crystal	space group	functional	result
cubic Be4Cu3Ni	#229	DFT (r2SCAN)	share of sunlight that a flat surface absorbs 19 %; plasmonic quality −ε1/ε2 at 800 nm 3.90; reflectance at 800 nm 91 %; transmittance of daylight through a film 10 nm thick 43 %
tetragonal TlPd6Te2	#107	r2SCAN+rVV10	share of sunlight that a flat surface absorbs 37 %; plasmonic quality −ε1/ε2 at 633 nm 0.35; reflectance at 633 nm 62 %; transmittance of daylight through a film 10 nm thick 23 %; contrast of the reflectance between polarisations at 633 nm 6 points
tetragonal Al2Pt2Sr	#129	DFT (r2SCAN)	share of sunlight that a flat surface absorbs 31 %; plasmonic quality −ε1/ε2 at 633 nm 0.84; reflectance at 633 nm 69 %; transmittance of daylight through a film 10 nm thick 34 %; contrast of the reflectance between polarisations at 633 nm 8 points
orthorhombic Ga3PdMg2	#63	DFT (r2SCAN)	share of sunlight that a flat surface absorbs 28 %; plasmonic quality −ε1/ε2 at 300 nm 0.90; reflectance at 300 nm 62 %; transmittance of daylight through a film 10 nm thick 15 %; contrast of the reflectance between polarisations at 300 nm 4 points
YPtAl	Pnma	DFT (r2SCAN)	share of sunlight that a flat surface absorbs 42 %; plasmonic quality −ε1/ε2 at 633 nm 0.18; reflectance at 633 nm 54 %; transmittance of daylight through a film 10 nm thick 31 %
BaGe5	Imma	DFT (r2SCAN)	share of sunlight that a flat surface absorbs 41 %; plasmonic quality −ε1/ε2 at 633 nm 0.00; reflectance at 633 nm 57 %; transmittance of daylight through a film 10 nm thick 17 %; contrast of the reflectance between polarisations at 633 nm 21 points; ratio of the second-greatest to the greatest of the three principal plasma energies 0.35
cubic GaZn2Li	#225	DFT (r2SCAN)	share of sunlight that a flat surface absorbs 27 %; plasmonic quality −ε1/ε2 at 800 nm 0.00; reflectance at 800 nm 61 %; transmittance of daylight through a film 10 nm thick 6 %; contrast of the reflectance between polarisations at 800 nm 0 points; ratio of the second-greatest to the greatest of the three principal plasma energies 1
trigonal Cd2Hg2Na11	#164	DFT (r2SCAN)	share of sunlight that a flat surface absorbs 20 %; plasmonic quality −ε1/ε2 at 555 nm 2.61; reflectance at 555 nm 81 %; transmittance of daylight through a film 10 nm thick 54 %; contrast of the reflectance between polarisations at 555 nm 8 points; ratio of the second-greatest to the greatest of the three principal plasma energies 1
hexagonal LuTe	#194	r2SCAN+rVV10	share of sunlight that a flat surface absorbs 55 %; plasmonic quality −ε1/ε2 at 532 nm 0.13; reflectance at 532 nm 34 %; transmittance of daylight through a film 10 nm thick 53 %
alpha-AuSe	-	r2SCAN+rVV10	share of sunlight that a flat surface absorbs 60 %; plasmonic quality −ε1/ε2 at 633 nm 0.00; reflectance at 633 nm 42 %; transmittance of daylight through a film 10 nm thick 42 %; contrast of the reflectance between polarisations at 633 nm 31 points; mean ε2 of the transitions between bands from 800 to 2500 nm 7.0
tetragonal AlHgMg2	#123	DFT (r2SCAN)	share of sunlight that a flat surface absorbs 15 %; plasmonic quality −ε1/ε2 at 350 nm 2.89; reflectance at 350 nm 84 %; transmittance of daylight through a film 10 nm thick 21 %; contrast of the reflectance between polarisations at 350 nm 0 points; ratio of the second-greatest to the greatest of the three principal plasma energies 0.97
cubic Al16Ir7Sc6	#225	DFT (r2SCAN)	share of sunlight that a flat surface absorbs 48 %; plasmonic quality −ε1/ε2 at 633 nm 0.00; reflectance at 633 nm 45 %; transmittance of daylight through a film 10 nm thick 32 %; contrast of the reflectance between polarisations at 633 nm 0 points; ratio of the second-greatest to the greatest of the three principal plasma energies 1